## diamond cubic Si [Fd-3m], Pt on Si's site next to Se on Si's site, charge +1, spin 1/2, about C1 symmetry, nucleus: Pt with 3 Si at 2.32 to 2.34 Å and 1 Se at 2.52 Å, part of the defect and with the most spin
PBEsol on HSE06 geometries results
remark: transition-metal guests' couplings missed their lab check; sensitive to the k-mesh; much of the isotropic part may be the PAW potential's error; rough, as it's sensitive to the k-mesh; the orbital term is left out, and may be large
isotropic hfcc for ¹⁹⁵Pt: -61.8 MHz

## tetragonal SrTiO3 [I4/mcm], Pt on Ti's site, charge +1, spin 1/2, about C1 symmetry, nucleus: Pt with 6 O at 1.93 to 1.99 Å, part of the defect and with the most spin
r2SCAN on HSE06 geometries results
remark: transition-metal guests' couplings missed their lab check; much of the isotropic part may be the PAW potential's error; some of the distortion may be the host's own; the orbital term is left out, and may be large; in a test radical the isotropic part was over 25% off the all-electron value
isotropic hfcc for ¹⁹⁵Pt: -455 MHz